DFT-PBEsol gives a (0 0 1) slab of alpha-ZnP2 (P43212) (18.4 Å film) a mean nearest-neighbor separation of 2.224 angstrom, a z_max − z_min of the slab's atomic positions of 16.58 angstrom and a minimum nearest-neighbour distance of 2.171 angstrom.
rVV10 predicts that an ultrathin sheet of SnGeSb4Te8 (Cm) (1 layer) has a mean nearest-neighbor separation of 3.022 angstrom, a thickness t measured between outermost atomic centres of 11.51 angstrom, an a of 4.342 angstrom and a cell length b of 7.527 angstrom.
DFT-PBE gives a (10-10) slab of Mn3Ir (P63/mmc) (13.4 Å film) (remark: doubtful) a mean nearest-neighbor separation of 2.422 angstrom, a z_max − z_min of the slab's atomic positions of 11.81 angstrom and a minimum nearest-neighbour distance of 2.343 angstrom.
DFT-PBEsol predicts that a (0001) slab of InCu3O2 (R-3m) (6.5 Å film) has a mean nearest-neighbor separation of 1.916 angstrom, a z_max − z_min of the slab's atomic positions of 4.112 angstrom and a minimum nearest-neighbour distance of 1.823 angstrom.
DFT-PBE gives a (1 1 0) slab of chalcopyrite ZnSnSb2 (9.0 Å film) a mean nearest-neighbor separation of 2.714 angstrom, a z_max − z_min of the slab's atomic positions of 7.383 angstrom and a minimum nearest-neighbour distance of 2.643 angstrom.
DFT-PBEsol predicts that a (11-20) slab of AgAlS2 (P3m1) (5.2 Å film) has a mean nearest-neighbor separation of 2.329 angstrom, a z_max − z_min of the slab's atomic positions of 3.799 angstrom and a minimum nearest-neighbour distance of 2.251 angstrom.
DFT-PBE gives a (1 1 0) slab of FePt2Hg (P4/mmm) (6.1 Å film) a mean nearest-neighbor separation of 2.673 angstrom, a z_max − z_min of the slab's atomic positions of 5.068 angstrom and a minimum nearest-neighbour distance of 2.557 angstrom.
rev-vdW-DF2 predicts that an ultrathin sheet of GeSb2STe3 (R3m) (1 layer) has a mean nearest-neighbor separation of 2.889 angstrom, a thickness t measured between outermost atomic centres of 10.63 angstrom and an a of 4.158 angstrom.
r²SCAN+D3(BJ) gives an ultrathin sheet of Ga2TeSe (P63mc) (2 layers) a mean nearest-neighbor separation of 2.497 angstrom, a thickness t measured between outermost atomic centres of 13.08 angstrom and an average interlayer spacing of 8.240 angstrom.
DFT-PBEsol predicts that the (110) surface of HfCoIrSi2 (Cmme) (4.8 Å film) has a mean nearest-neighbor separation of 2.341 angstrom, a z_max − z_min of the slab's atomic positions of 3.887 angstrom and a minimum nearest-neighbour distance of 2.229 angstrom.
PBE+D3(BJ) gives an ultrathin sheet of TiSSe (P63mc) (1 layer) a mean nearest-neighbor separation of 2.472 angstrom, a thickness t measured between outermost atomic centres of 3.127 angstrom and an a of 3.377 angstrom.
DFT-PBEsol gives a (10-10) slab of NbReSi (P-62m) (5.9 Å film) a mean nearest-neighbor separation of 2.511 angstrom, a z_max − z_min of the slab's atomic positions of 4.324 angstrom and a minimum nearest-neighbour distance of 2.355 angstrom.
DFT-PBE gives a (1 0 0) slab of PbCd4Se5 (Imm2) (6.6 Å film) a mean nearest-neighbor separation of 2.683 angstrom, a z_max − z_min of the slab's atomic positions of 4.991 angstrom and a minimum nearest-neighbour distance of 2.641 angstrom.
DFT-PBE gives a (0 1 0) slab of TiW2 (Cmmm) (13.5 Å film) a mean nearest-neighbor separation of 2.696 angstrom, a z_max − z_min of the slab's atomic positions of 11.13 angstrom and a minimum nearest-neighbour distance of 2.684 angstrom.
DFT-PBEsol gives a (0 1 0) slab of Cd3HgTe4 (Cm) (6.9 Å film) a mean nearest-neighbor separation of 2.768 angstrom, a z_max − z_min of the slab's atomic positions of 5.009 angstrom and a minimum nearest-neighbour distance of 2.746 angstrom.
DFT-r2SCAN predicts that a (0 0 1) slab of ZrTiO4 (P21) (5.1 Å film) has a mean nearest-neighbor separation of 1.942 angstrom, a z_max − z_min of the slab's atomic positions of 4.398 angstrom and a minimum nearest-neighbour distance of 1.901 angstrom.
DFT-PBEsol gives a (1 1 0) slab of Mn2V2O7 (C2/m) (5.0 Å film) a mean nearest-neighbor separation of 1.775 angstrom, a z_max − z_min of the slab's atomic positions of 4.132 angstrom and a minimum nearest-neighbour distance of 1.714 angstrom.
DFT-PBE gives an ultrathin sheet of Ge4H (with F for the outermost H) a mean nearest-neighbor separation of 2.196 angstrom, a thickness t measured between outermost atomic centres of 14.17 angstrom and a dNN between a substituted site and the rest of the film of 1.765 angstrom.
DFT-PBE predicts that a thin film exposing the (100) face of NbMo5 (about 8 Å thick ({111} on the underlying cubic axes), with W for the outermost Mo) has a mean nearest-neighbor separation of 2.582 angstrom, a thickness t measured between outermost atomic centres of 6.737 angstrom and a dNN between a substituted site and the rest of the film of 2.456 angstrom.
DFT-PBE gives a (11-20) slab of AuCuI2 (P3m1) (4.4 Å film) a mean nearest-neighbor separation of 2.569 angstrom, a z_max − z_min of the slab's atomic positions of 2.744 angstrom and a minimum nearest-neighbour distance of 2.531 angstrom.
DFT-PBEsol predicts that a (0 0 1) slab of HfZrO4 (P21) (10.5 Å film) has a mean nearest-neighbor separation of 2.020 angstrom, a z_max − z_min of the slab's atomic positions of 9.560 angstrom and a minimum nearest-neighbour distance of 1.929 angstrom.
DFT-PBEsol gives a (11-20) slab of SiC3 (R3m) (8.5 Å film) a mean nearest-neighbor separation of 1.584 angstrom, a z_max − z_min of the slab's atomic positions of 7.331 angstrom and a minimum nearest-neighbour distance of 1.430 angstrom.
DFT (LDA) gives a (1 0 0) slab of TiNiGe (Pnma) (9.2 Å film) a mean nearest-neighbor separation of 2.331 angstrom, a z_max − z_min of the slab's atomic positions of 8.285 angstrom and a minimum nearest-neighbour distance of 2.237 angstrom.
DFT-PBEsol gives a (1 1 0) slab of chalcopyrite CuInSe2 (I-42d) (8.2 Å film) a mean nearest-neighbor separation of 2.403 angstrom, a z_max − z_min of the slab's atomic positions of 6.649 angstrom and a minimum nearest-neighbour distance of 2.307 angstrom.